Calculations on rhombohedral Bi2Se3 with r²SCAN+D4 yield a density of 7.41 g/cm³ and an energy above competing phases of -73 meV/atom. Experiment gives it a density of 7500 kg/m³. Calculations on NaPbSb (space group P63mc) with r²SCAN+rVV10 yield an energy of formation of -0.2 eV per atom. With r²SCAN+rVV10, we obtain for monoclinic Al2I8Pb (space group P2/c) (window: 120 400) a strongest Raman line between 120 and 400 cm⁻¹ of 144 cm⁻¹, a scattering efficiency of the strongest Raman line between 120 and 400 cm⁻¹ of 495.5 10⁻⁹ per cm and steradian, a scattering efficiency of all the Raman lines between 120 and 400 cm⁻¹, longitudinal ones aside of 613.8 10⁻⁹ per cm and steradian, a share of the strongest Raman line between 120 and 400 cm⁻¹ in the spectrum's area of 27 % and a highest vibration at Γ, without the longitudinal shift of 365 cm⁻¹. Calculations on cubic BaO3Pb with r²SCAN yield a theoretical band gap of 0.0 eV. Calculations on tetragonal Ag4CdLi2Ti3 (space group P4/mmm) with r²SCAN yield an energy of formation of -0.1 eV per atom. Calculations on orthorhombic BMo2 (space group Cmcm) with LDA yield a reflectance at 58.4 nm by TDDFT of 39.9 %, a reflectance at 30.4 nm by TDDFT of 3.62 %, a depth of absorption at 58.4 nm by TDDFT of 5.7 nm and a depth of absorption at 30.4 nm by TDDFT of 6.4 nm. With HSE, we obtain for scheelite O4SrW a volume of 15 Å³ per atom. With PBEsol with the coupling to phonons, we obtain for YRuAsO (space group P4/nmm) a Sommerfeld coefficient γ of 2.75 mJ/(mol K²). Calculations on orthorhombic LaReSi2 (space group Cmcm) with GGA-PBEsol yield a logarithmic mean energy of the phonons that couple of 13.0 meV, a London penetration depth without defects of 62 nm, a coherence length without defects of 812 nm and a product of λ and the phonons' mean square energy of 179 meV². With r²SCAN, we obtain for AgGaGeSe4 (space group I-4) a density of 5.27 g/cm³, an energy above competing phases of -7 meV/atom and a cohesive energy of 3.27 eV/atom. In experiments on AgGaGeSe4 (tetragonal, I-42d), the density is 5.389 g/cm³ (calculated from X-ray cell). Calculations on trigonal CaMg5Sb4 (space group P-3m1) with r²SCAN+rVV10 yield a lowest optical vibration of 46 cm⁻¹, a highest vibration at Γ, with the longitudinal shift of 268 cm⁻¹ and a frequency of Ca in step with its own copies of 158 cm⁻¹. Calculations on rhombohedral O4Pb2Si (space group R3) with r²SCAN yield an electronic permittivity by r2SCAN of 3.68. With r²SCAN, we obtain for orthorhombic HoO6TaTi (space group Pna21) an energy of formation of -3.5 eV per atom. Calculations on cubic BiCs2Na (space group F-43m) with r²SCAN+rVV10 yield a net moment of 0.0 μB per atom. With GGA-PBE, we obtain for rhombohedral AlIr3La2 (space group R-3m) a net moment of 0.0 μB per atom. Calculations on K3Cu3As2 (space group R-3m) (temperature: 600, doping: 20) with scattering in proportion to the density of states in r²SCAN with spin-orbit coupling yield a Seebeck coefficient with 10²⁰ electrons per cm³ at 600 K, with scattering in proportion to the density of states of -151 μV/K and a Seebeck coefficient with 10²⁰ holes per cm³ at 600 K, with scattering in proportion to the density of states of 198 μV/K. Calculations on orthorhombic FeSeTe (space group Pmn21) with r²SCAN yield a static permittivity of 25. Calculations on rhombohedral CO3Sr (space group R3m) with r²SCAN yield a largest coupling of a longitudinal thickness vibration of 15.1 %, a largest longitudinal piezoelectric strain coefficient of 13.6 pC/N, a largest longitudinal piezoelectric stress coefficient of 0.72 C/m², a largest longitudinal piezoelectric voltage coefficient of 214.0 mV m/N, a hydrostatic piezoelectric coefficient of 13.2 pC/N and a largest piezoelectric shear coefficient of 10.4 pC/N. With r²SCAN, we obtain for K2SrTa2O7 (space group I4/mmm) (remark: without LO-TO splitting) a top optical phonon of 810 cm⁻¹. Calculations on cubic Ru4Sb12Sr (space group Im-3) with r²SCAN yield a volume of 24 Å³ per atom. With GGA-PBE, we obtain for tetragonal Al2BeSi2 (space group I-42d) a net moment of 0.0 μB per atom. Calculations on hexagonal CsSbZn (space group P63/mmc) with DD-RSH-CAM with spin-orbit coupling yield a theoretical excess of the least direct gap over the band gap by DD-RSH-CAM of 0.17 eV. Calculations on AuSbI3Br (space group P21) with r²SCAN yield a volume of 41 Å³ per atom. With r²SCAN+rVV10, we obtain for orthorhombic BeBrCl (space group Pmm2) a volume of 22 Å³ per atom. Calculations on hexagonal Fe6O7Zn (space group P-6) with r²SCAN+U yield a volume of 12 Å³ per atom. With r²SCAN+rVV10, we obtain for PtSnS (space group Pca21) a density-of-states mass of the electrons of 0.62 mₑ, an electron mass in the lightest direction of 0.20 mₑ, an electron mass in the heaviest direction of 0.33 mₑ, an electrons' distance to the next band at their edge of 0.63 eV, a density-of-states mass of the holes of 1.84 mₑ and a hole mass in the lightest direction of 0.31 mₑ. With r²SCAN, we obtain for tetragonal Bi4I2Sr3 (space group I4/mmm) a share of sunlight that a flat surface absorbs of 37 %, a plasmonic quality −ε1/ε2 at 633 nm of 3.37, a reflectance at 633 nm of 70 %, a transmittance of daylight through a film 10 nm thick of 85 % and a contrast of the reflectance between polarisations at 633 nm of 68 points. Calculations on hexagonal AlBaSn (space group P-6m2) with r²SCAN, for the best-conducting or the mean polarisation yield a photon energy at which transitions between bands give an ε2 of 1 for the best-conducting or the mean polarisation of 0.46 eV. Calculations on Nb7Pt (space group F4132) with r²SCAN yield a volume of 18 Å³ per atom. With r²SCAN, we obtain for triclinic ClO28Re7Sr4 (space group P1) a volume of 19 Å³ per atom. Calculations on orthorhombic BrSSc (space group Pmmn) with G₀W₀@r²SCAN, before the exciton yield a theoretical band gap by G0W0, before the exciton of 3.90 eV. With r²SCAN, of the electrons alone, at long wavelengths, we obtain for CsYZnSe3 (space group Cmcm) a birefringence of 0.304 and a refractive index of 2.244.